First-principles data

According to GFN1-xTB (tight binding), Ge7Si (R3) has a DOS within ~0.4 eV of EF of 0.196 states/eV per atom.

According to DFT (PBEsol), a carbon dopant on a nitrogen site (C_N) (1-fold site) in a sheet of MoBiN3 (x_C = 16.7%) (remark: doubtful) has a DOS within ~0.4 eV of EF of 0.653 states/eV per atom.

According to WC, a neutral V vacancy in C15 TaV2 (Fd-3m) (24-atom cell) has a DOS within ~0.4 eV of EF of 1.185 states/eV per atom.

At the DFT (PBE) level, Si2GeC (P-4m2) shows a DOS within ~0.4 eV of EF of 0.185 states/eV per atom.

At the SCAN level, a neutral titanium vacancy (V_Ti) in Al6TaTi (P4/mmm) (periodic cell with 32 atoms) shows a DOS within ~0.4 eV of EF of 0.302 states/eV per atom.

According to LDA+SOC, a phosphorus dopant on a germanium site (P_Ge) (site 1 of 3) in SnGe (P3m1) (1 in every 12 substituted) has a DOS within ~0.4 eV of EF of 0.201 states/eV per atom.

At the DFT (PBEsol) level, TiNbAlC (P-6m2) shows a DOS within ~0.4 eV of EF of 0.354 states/eV per atom.

According to DFT (PBE), an iron dopant on a nickel site (Fe_Ni) in Ni2CoSi6 (P-3m1) (x_Fe = 25%) has a DOS within ~0.4 eV of EF of 0.272 states/eV per atom.